Simulation summary

Compound & Space group & Functional & Formation energy per atom [eV/atom] & experiment \\
\hline
K$_{2}$GeO$_{2}$F$_{2}$ & I4/mmm & r2SCAN+rVV10 & -2.38 & - \\
SrCoSiO5 & P-1 & r2SCAN+U & -2.36 & - \\
Zn2Sc2(CN2)5 & C2/m & GGA-PBE & -0.37 & - \\
ordered Sc$_{0.5}$Ga$_{0.5}$N & P3m1 & GGA-PBE & -0.98 & - \\
hexagonal Cs$_{2}$AgCrCl$_{6}$ & - & GGA-PBE & -1.43 & - \\
BiIrSe (bismuth iridium selenide) & Pmn2$_{1}$ & r²SCAN & -0.29 & - \\
CaIr4Ga2 & P42/mnm & r²SCAN & -0.44 & - \\
Ca$_{3}$CoB (calcium cobalt boride) & P4/nmm & r²SCAN & -0.16 & - \\
PdNb$_{2}$Se$_{6}$ (palladium niobium selenide) & C2/m & r2SCAN+rVV10 & -0.81 & - \\
BiCrO$_{3}$ (bismuth chromite) & R$\bar{3}$ & r2SCAN+U & -1.84 & - \\
LuPt & P63/mmc & GGA-PBE & -1.21 & LuPt (Pnma): formation enthalpy -236.8 kJ/mol (298 K, high temperature calorimetry) \\
chalcopyrite lithium indium ditelluride & - & GGA-PBE & -0.64 & - \\